DFT results

r2SCAN+rVV10 predicts that the (21-34) Pb2TeS surface in R-3m, No. 166 has a surface energy of 0.40 J/m². r2SCAN+rVV10 gives the (20-1) surface of Cu2Al2TeSe3 in C2 a surface energy of 0.58 J/m². r²SCAN predicts that the (010) Pd8AgAu2 surface in C2/m, No. 12 has a surface energy of 1.57 J/m². r²SCAN gives the (101) Pb2MgO3 surface in Pnma, No. 62 a surface energy of 0.35 J/m².